DFT results

W2Mn3Au [No. 194] was studied in MACE-MPA-0 (machine-learned potential), where its c44 equals 67.86 GPa, its VRH Poisson's ratio equals 0.363, its longitudinal sound velocity v_l (polycrystalline) equals 4.991 km/s, its polycrystalline transverse sound velocity equals 2.318 km/s and its elastic Debye temperature θ_D equals 323.6 K.
CdPb4Se3Te2 [No. 8] was studied in r2SCAN+rVV10, where its average volume per atom equals 29.6 Å³/atom.
Within r2SCAN+D4, PF3 [Ama2] (+1.5% biaxial strain in the (100) plane) is found to have an average electron effective mass of 1.90 m0.
K2N2Cl [No. 12] (uniaxial strain ε = +2.25% along [100]) was studied in DFT (PBEsol), where its average volume per atom equals 23.2 Å³/atom.
YMn2Co2 [No. 139] (biaxially strained by -0.5% in the (110) plane) was studied in DFT (PBEsol) (remark: doubtful), where its magnetic moment per atom equals 0.00 Bohr magnetons per atom.
Within r2SCAN meta-GGA, Ca2Cu2Cr2TeS5 [Pm] is found to have an E_form of -1.16 eV/atom.
Within rVV10, RuNi3Al4 [P4/mmm] is found to have an average volume per atom of 12.6 Å³/atom.
Within r2SCAN+rVV10, FePd3Ag [No. 63] is found to have a near-Fermi-level density of states (DOS, window half-width ≈ 0.2 eV) of 0.462 states/eV per atom, a spin polarization near E_F of -48.15 % and a largest atomic spin magnetic moment of 3.553 μB.
Cs2ScI5 [P4/mmm] was studied in DSH, where its theoretical bandgap energy equals 4.64 eV.
CsSrCO3F [No. 187] (biaxially strained by -1% in the (11-20) plane) was studied in HSE06 hybrid DFT, where its average volume per atom equals 17.6 Å³/atom.
SrMnSb2 [No. 129] was studied in LAK, where its magnetic moment per atom equals 0.00 Bohr magnetons per atom.
Sc2CrCu9 [No. 123] was studied in r2SCAN meta-GGA, where its near-Fermi-level density of states (DOS, window half-width ≈ 0.4 eV) equals 0.527 states/eV per atom, its spin polarization near E_F equals -2.23 % and its largest atomic spin magnetic moment equals 3.608 μB.